When Na$_5$InO$_4$ in Pmmn, orthorhombic (ion: Na, by: vacancy, directions: 3) is calculated with r2SCAN (on a learned potential's structures, which DFT didn't relax again where its forces were small, with any size correction from that potential's own relaxations), the migration barrier E$_m$ for 3D Na diffusion by the vacancy mechanism is 0.41 eV.